Calculated properties

* TaMoTe4 (Pmn21): LDA density of states within about 0.4 eV of the Fermi level 0.426 states/eV per atom
* Au2LiPO4 (I-4): r2SCAN density of states within about 0.4 eV of the Fermi level 0.386 states/eV per atom
* Hf4TaSe5Te5 (P3m1), La(Hf) (site 4 of 4), 1 in every 12 substituted: r2SCAN+D3(BJ) density of states within about 0.4 eV of the Fermi level 0.280 states/eV per atom
* Pt6ZnSb (Fm-3m): r2SCAN+rVV10 density of states within about 0.4 eV of the Fermi level 0.523 states/eV per atom
* CaIr2In7 (I4/mmm): r2SCAN+rVV10 density of states within about 0.4 eV of the Fermi level 0.471 states/eV per atom
* Y8NSe3S3 (R-3m): r2SCAN density of states within about 0.4 eV of the Fermi level 0.353 states/eV per atom
* Zr3Ta2Ge3 (P63/mcm), Mn substituting for Zr, 1 in 12: PBEsol density of states within about 0.4 eV of the Fermi level 0.559 states/eV per atom, spin polarisation near the Fermi level -2.94 %, net spin moment of the cell 4.141 μB, largest spin moment on one atom 3.485 μB
* Ir2Ni3Cu3Al8 (P4mm), neutral Ir vacancy (8-fold site), 32-atom cell: HSE06 density of states within about 0.4 eV of the Fermi level 0.231 states/eV per atom
* Zr3TiC2Sn2 (P3m1), neutral V(Zr) (site 2 of 3), supercell size: 32 atoms: vdW-DF3-opt1 density of states within about 0.4 eV of the Fermi level 0.377 states/eV per atom
* La2Ir4GeAs3 (P-4m2), Ga substituting for Ge, 1 in 4: PBEsol density of states within about 0.4 eV of the Fermi level 0.532 states/eV per atom
* L10 NbIr, Lu(Nb), 25% Lu-doped: PBEsol density of states within about 0.4 eV of the Fermi level 0.871 states/eV per atom
* Zr3TaSe7Te (Cm): r2SCAN+D3(BJ) density of states within about 0.4 eV of the Fermi level 0.315 states/eV per atom